Calculated properties

| Crystal | Space group | System | Method | Result |
|---|---|---|---|---|
| baddeleyite-type HfO2 | - | C–Sr complex (CO–SrHf), charge -2, on the O site with 3 Hf at 2.04 to 2.14 Å | r2SCAN | Q_Hf (Bader, single atom at r = 2.4 Å from the defect centre) 2.44 e; Q_O (Bader, single atom at r = 2.5 Å from the defect centre) -1.29 e; Q_Hf (Bader, single atom at r = 2.5 Å from the defect centre) 2.46 e; Q_O (Bader, single atom at r = 2.7 Å from the defect centre) -1.29 e; partial charge q from Bader analysis of one O atom 2.8 Å away from the defect center, the lower in signed value of 2 types there -1.32 e; net Bader charge of one oxygen atom located 2.8 Å from the center of the defect, for the higher-valued of 2 kinds of site there -1.18 e |
| HfSiO4 | I41/amd | F on O's site next to a vacancy of Hf, charge -1, atom: Hf with 7 O at 1.97 to 2.28 Å and 1 F at 2.43 Å, 2.4 Å from the defect | r2SCAN | ground-state q_Bader(Hf) 2.73 e; shift in the QTAIM atomic charge of Hf from its value in the defect-free crystal -0.01 e |